DFT results

According to r2SCAN, tetragonal Ca3MgZn4 (space group P4/mmm, No. 123) has a ρλ figure of merit along the worst transport axis of 14.2 ×10⁻¹⁶ Ω m². At the r2SCAN level, LaSc4Se6 (space group Cmcm) shows a ρλ figure of merit along the worst transport axis of 212 ×10⁻¹⁶ Ω m². According to r2SCAN, rhombohedral Zr2V3Mo (space group R-3m, No. 166) has a ρλ figure of merit along the worst transport axis of 11.3 ×10⁻¹⁶ Ω m² and a transport spin polarization of 5 %. At the r2SCAN level, triclinic KHg (space group P-1, No. 2) shows a ρλ figure of merit along the worst transport axis of 62.9 ×10⁻¹⁶ Ω m². At the r2SCAN level, monoclinic Ca2Au2GaAl3 (space group Cm, No. 8) shows a ρλ figure of merit along the worst transport axis of 30.5 ×10⁻¹⁶ Ω m². According to r2SCAN, orthorhombic Ba3Ag2Au (space group Cmmm, No. 65) has a ρλ figure of merit along the worst transport axis of 14.4 ×10⁻¹⁶ Ω m². According to r2SCAN, rhombohedral Zr6IrZn (space group R-3, No. 148) has a ρλ figure of merit along the worst transport axis of 14.9 ×10⁻¹⁶ Ω m². At the r2SCAN level, orthorhombic Sr8Pd3In4N5 (space group Immm, No. 71) shows a ρλ figure of merit along the worst transport axis of 257 ×10⁻¹⁶ Ω m² and a transport spin polarization of 22 %.